At the r2SCAN meta-GGA level, a Zn atom (bonded to 4 O; 3.86 Å from the defect) at interstitial H (charge +1; as a hydroxyl; nearest metals Zn at 2.4 Å, Zn at 2.5 Å, In at 2.7 Å, Ga at 3.5 Å and In at 3.6 Å) in low-density a-InGaZnO₄ (ρ = 5.24 g/cm³) (remark: such values missed their lab check; a learned potential made the glass) shows a quadrupole coupling C_Q of ⁶⁷Zn of 32.1 MHz and a field-gradient asymmetry η of 0.20.
At the HSE06 on r²SCAN geometries level, a Zn atom (bonded to 5 O; to 4 O without the defect; 2.51 Å from the defect) at interstitial H (charge +1; as a hydroxyl; nearest metals In at 2.5 Å, Zn at 2.5 Å, Zn at 2.5 Å, Ga at 2.9 Å and In at 3.2 Å) in amorphous indium gallium zinc oxide with an atomic ratio of In:Ga:Zn = 1:1:2 (remark: such values missed their lab check; a learned potential made the glass) shows a quadrupole coupling C_Q of ⁶⁷Zn of -20.1 MHz.
At the HSE06 on r²SCAN geometries level, a Zn atom (bonded to 4 O; 2.79 Å from the defect) at an O vacancy holding one H (charge -1; as H on metal; the missing O was bonded to 1 In and 3 Zn; nearest metals Zn at 1.5 Å, Zn at 2.0 Å, Zn at 2.1 Å, In at 2.1 Å and In at 3.5 Å) in amorphous indium-zinc oxide (1:3 In:Zn) (remark: such values missed their lab check; a learned potential made the glass; it may ionize in a larger cell; metals trap two of the electrons, and in HSE06 such forms are almost never as stable as charge +1) shows a quadrupole coupling C_Q of ⁶⁷Zn of 30.7 MHz.
According to r2SCAN meta-GGA, a Zn atom (bonded to 5 O; 3.77 Å from the defect) at an O vacancy holding one H (charge -1; as H on metal; the missing O was bonded to 1 Ga and 2 Zn; nearest metals Zn at 1.6 Å, Zn at 1.7 Å, Zn at 2.1 Å, Zn at 2.2 Å and Zn at 3.3 Å) in amorphous indium gallium zinc oxide with an atomic ratio of In:Ga:Zn = 1:1:4 (remark: such values missed their lab check; a learned potential made the glass; it may ionize in a larger cell; metals trap two of the electrons, and in HSE06 such forms are almost never as stable as charge +1; includes a lasting rearrangement of the glass) has a quadrupole coupling C_Q of ⁶⁷Zn of 19.1 MHz and a field-gradient asymmetry η of 0.31.
At the HSE06 on r²SCAN geometries level, a Zn atom (bonded to 4 O; 3.79 Å from the defect) at an O vacancy (charge +2; the missing O was bonded to 4 Zn; nearest metals Zn at 2.0 Å, Zn at 2.4 Å, Zn at 2.4 Å, Zn at 2.5 Å and Zn at 3.2 Å) in amorphous indium-zinc oxide (1:5 In:Zn) (remark: such values missed their lab check; a learned potential made the glass; includes a lasting rearrangement of the glass) shows a quadrupole coupling C_Q of ⁶⁷Zn of 16.9 MHz.
At the HSE06 on r²SCAN geometries level, a Zn atom (bonded to 4 O at 1.90 to 2.03 Å) in amorphous Ga-Zn oxide (Ga:Zn = 1:2) (defect-free, quenched sample 2) (remark: such values missed their lab check; a learned potential made the glass) shows a quadrupole coupling C_Q of ⁶⁷Zn of 20.6 MHz.
At the r²SCAN with semicore states level, a Zn atom (bonded to 5 O at 2.00 to 2.16 Å) in amorphous In-Ga-Zn oxide (In:Ga:Zn = 2:1:3) (defect-free, quenched sample 2) (remark: such values missed their lab check; a learned potential made the glass) shows a quadrupole coupling C_Q of ⁶⁷Zn of 19.3 MHz.
According to LAK on r²SCAN geometries, a Zn atom (bonded to 4 O; to 3 O without the defect; 3.53 Å from the defect) at an O vacancy holding one H (charge +1; as H on metal; the missing O was bonded to 1 Ga and 3 Zn; nearest metals Zn at 1.7 Å, Zn at 1.9 Å, Zn at 2.2 Å, Ga at 2.9 Å and Zn at 2.9 Å) in amorphous indium gallium zinc oxide with an atomic ratio of In:Ga:Zn = 1:3:6 (remark: such values missed their lab check; a learned potential made the glass) has a quadrupole coupling C_Q of ⁶⁷Zn of 37.0 MHz.
According to HSE06 on r²SCAN geometries, a Zn atom (bonded to 4 O at 1.92 to 2.06 Å) in amorphous In-Ga-Zn oxide (In:Ga:Zn = 5:1:6) (defect-free, quenched sample 3) (remark: such values missed their lab check; a learned potential made the glass) has a quadrupole coupling C_Q of ⁶⁷Zn of 24.3 MHz.
According to r2SCAN meta-GGA, a Zn atom (bonded to 4 O at 1.91 to 2.15 Å) in amorphous indium gallium zinc oxide with an atomic ratio of In:Ga:Zn = 4:1:1 (undefected host, quenched structure no. 2) (remark: such values missed their lab check; a learned potential made the glass) has a quadrupole coupling C_Q of ⁶⁷Zn of 34.8 MHz and a field-gradient asymmetry η of 0.22.
At the HSE06 on r²SCAN geometries level, a Zn atom (bonded to 4 O; 3.37 Å from the defect) at interstitial H (charge +1; as a hydroxyl; nearest metals Zn at 2.4 Å, In at 2.7 Å, In at 2.7 Å, Zn at 2.8 Å and In at 2.9 Å) in amorphous indium-zinc oxide (2:1 In:Zn) (remark: such values missed their lab check; a learned potential made the glass; includes a lasting rearrangement of the glass; the sign means little, as η is near 1) shows a quadrupole coupling C_Q of ⁶⁷Zn of 20.9 MHz.
According to r2SCAN meta-GGA, a Zn atom (bonded to 4 O; 3.63 Å from the defect) at an O vacancy (charge +2; the missing O was bonded to 4 In and 1 Zn; nearest metals Zn at 2.2 Å, In at 2.5 Å, In at 2.6 Å, In at 2.7 Å and In at 2.8 Å) in amorphous indium-zinc oxide (5:1 In:Zn) (remark: such values missed their lab check; a learned potential made the glass) has a quadrupole coupling C_Q of ⁶⁷Zn of -18.1 MHz and a field-gradient asymmetry η of 0.39.
According to HSE06 on r²SCAN geometries, a Zn atom (neighbours O at 1.91, 1.92 and 1.96 Å; H at 1.78 Å; nearest metal In at 2.97 Å; 1.78 Å from the defect) at an O vacancy holding two H (charge 0; as two H on metals; the missing O was bonded to 2 In and 2 Zn; nearest metals Zn at 1.9 Å, In at 2.1 Å, In at 2.2 Å, Zn at 3.0 Å and Zn at 3.3 Å) in amorphous indium-zinc oxide (1:2 In:Zn) (remark: such values missed their lab check; a learned potential made the glass) has a quadrupole coupling C_Q of ⁶⁷Zn of 23.0 MHz and a field-gradient asymmetry η of 0.69.
At the r2SCAN meta-GGA level, a Zn atom (with a share of the trapped electrons; neighbours O at 1.96, 2.02 and 2.04 Å; nearest metal In at 2.63 Å; 2.3 Å from the defect) at interstitial H (charge -1; as a hydroxyl; nearest metals Zn at 2.3 Å, Zn at 2.3 Å, Zn at 2.5 Å, In at 2.7 Å and In at 3.1 Å) in amorphous indium gallium zinc oxide with an atomic ratio of In:Ga:Zn = 4:2:3 (remark: such values missed their lab check; a learned potential made the glass; it may ionize in a larger cell; metals trap two of the electrons, and in HSE06 such forms are almost never as stable as charge +1) shows a quadrupole coupling C_Q of ⁶⁷Zn of 9.2 MHz and a field-gradient asymmetry η of 0.66.
According to r2SCAN meta-GGA, a Zn atom (bonded to 4 O at 1.91 to 1.97 Å) in amorphous indium-zinc oxide (1:1 In:Zn) (undefected host, quenched structure no. 4) (remark: such values missed their lab check; a learned potential made the glass) has a quadrupole coupling C_Q of ⁶⁷Zn of 23.9 MHz and a field-gradient asymmetry η of 0.77.
At the r2SCAN meta-GGA level, a Zn atom (bonded to 4 O; 3.07 Å from the defect) at an O vacancy holding two H (charge 0; as two H on metals; the missing O was bonded to 2 In and 2 Zn; nearest metals In at 2.2 Å, In at 2.2 Å, Zn at 2.6 Å, Zn at 3.1 Å and In at 3.7 Å) in amorphous indium gallium zinc oxide with an atomic ratio of In:Ga:Zn = 2:1:2 (remark: such values missed their lab check; a learned potential made the glass) shows a quadrupole coupling C_Q of ⁶⁷Zn of 25.0 MHz and a field-gradient asymmetry η of 0.74.
At the LAK on r²SCAN geometries level, a Zn atom (bonded to 5 O; 2.73 Å from the defect) at interstitial H (charge -1; as H on metal; nearest metals In at 1.9 Å, In at 1.9 Å, In at 2.4 Å, Zn at 2.7 Å and In at 3.0 Å) in amorphous In-Ga-Zn oxide (In:Ga:Zn = 10:1:1) (remark: such values missed their lab check; a learned potential made the glass; usually not the lowest form at this charge) shows a quadrupole coupling C_Q of ⁶⁷Zn of -17.0 MHz.
According to r2SCAN meta-GGA, a Zn atom (bonded to 4 O at 1.89 to 2.05 Å) (the lower in coupling of 2 such) in amorphous Ga-Zn oxide (Ga:Zn = 1:1) (defect-free, quenched sample 1) (remark: such values missed their lab check; a learned potential made the glass; the sign means little, as η is near 1) has a quadrupole coupling C_Q of ⁶⁷Zn of -20.6 MHz and a field-gradient asymmetry η of 0.95.
At the HSE06 on r²SCAN geometries level, a Zn atom (bonded to 4 O; 3.82 Å from the defect) at an O vacancy (charge +2; the missing O was bonded to 1 In and 2 Ga; nearest metals Ga at 2.2 Å, In at 2.3 Å, Ga at 2.4 Å, Ga at 3.4 Å and Zn at 3.5 Å) in amorphous indium gallium zinc oxide with an atomic ratio of In:Ga:Zn = 2:3:1 (remark: such values missed their lab check; a learned potential made the glass) shows a quadrupole coupling C_Q of ⁶⁷Zn of 13.2 MHz.
At the r²SCAN with semicore states level, a Zn atom (bonded to 5 O at 1.88 to 2.45 Å) in amorphous indium gallium zinc oxide with an atomic ratio of In:Ga:Zn = 3:1:2 (undefected host, quenched structure no. 4) (remark: such values missed their lab check; a learned potential made the glass) shows a quadrupole coupling C_Q of ⁶⁷Zn of -22.4 MHz.
At the r2SCAN meta-GGA level, a Zn atom (bonded to 4 O; to 5 O without the defect; 2.58 Å from the defect) at an O vacancy holding one H (charge +1; as H on metal; the missing O was bonded to 2 Ga and 2 Zn; nearest metals Ga at 1.8 Å, Zn at 2.1 Å, Ga at 2.4 Å, Zn at 2.6 Å and Ga at 3.4 Å) in amorphous gallium-zinc oxide (2:1 Ga:Zn) (remark: such values missed their lab check; a learned potential made the glass) shows a quadrupole coupling C_Q of ⁶⁷Zn of -29.4 MHz and a field-gradient asymmetry η of 0.68.
At the r²SCAN with semicore states level, a Zn atom (bonded to 4 O at 1.85 to 2.20 Å) in amorphous indium gallium zinc oxide with an atomic ratio of In:Ga:Zn = 1:3:2 (undefected host, quenched structure no. 7) (remark: such values missed their lab check; a learned potential made the glass) shows a quadrupole coupling C_Q of ⁶⁷Zn of 29.7 MHz.
At the LAK on r²SCAN geometries level, a Zn atom (bonded to 5 O; 2.06 Å from the defect) at an O vacancy holding one H (charge -1; as H on metal; the missing O was bonded to 2 In and 2 Zn; nearest metals Ga at 1.6 Å, In at 1.6 Å, Zn at 2.1 Å, Ga at 3.2 Å and Zn at 3.4 Å) in amorphous indium gallium zinc oxide with an atomic ratio of In:Ga:Zn = 3:1:1 (remark: such values missed their lab check; a learned potential made the glass; it may ionize in a larger cell; metals trap two of the electrons, and in HSE06 such forms are almost never as stable as charge +1) shows a quadrupole coupling C_Q of ⁶⁷Zn of -36.0 MHz.
According to r2SCAN meta-GGA, a Zn atom (bonded to 4 O; 2.70 Å from the defect) at an O vacancy (charge +2; the missing O was bonded to 3 Ga; nearest metals Ga at 2.0 Å, Ga at 2.1 Å, Ga at 2.2 Å, Zn at 2.7 Å and Zn at 3.1 Å) in amorphous indium gallium zinc oxide with an atomic ratio of In:Ga:Zn = 1:2:1 (remark: such values missed their lab check; a learned potential made the glass) has a quadrupole coupling C_Q of ⁶⁷Zn of 35.2 MHz and a field-gradient asymmetry η of 0.38.